Calculated properties

rhombohedral Ni2BaP2O8 in R-3 / PBEsol / magnetization M 0.00 μB/atom
rhombohedral NiBr3 in R-3 / rev-vdW-DF2 / magnetization M 0.25 μB/atom
FeCoNi2 in Cmmm / LDA / magnetization M 1.40 μB/atom
CrSBr, sheet, -2.4% uniaxial strain in its plane, at right angles to a shortest lattice vector / r2SCAN / magnetization M 1.00 μB/atom
rhombohedral AgNi3Li3O8 in R-3m, at 15 GPa / LDA (VWN) / magnetization M 0.18 μB/atom
Fe7Co in Im-3m / WC / magnetization M 2.09 μB/atom
D03 GaFe3 in Fm-3m, at 5 GPa / LDA / magnetization M 1.44 μB/atom
orthorhombic ordered MnSe0.75Te0.25 in Pmm2 / LDA / magnetization M 0.00 μB/atom
tetragonal Ni6CoPt in P4/mmm / PW91 / magnetization M 0.74 μB/atom
rhombohedral Ti2NiMgO6 in R3, +2% biaxial strain in the (0001) plane, other dimensions held / HSE06 / magnetization M 0.20 μB/atom
monoclinic Cr2Ti5N7 in C2/m, C2/m order with 38% unlike pairs / PBE / magnetization M 0.23 μB/atom
B2 AgGd / r2SCAN+rVV10 / magnetization M 3.81 μB/atom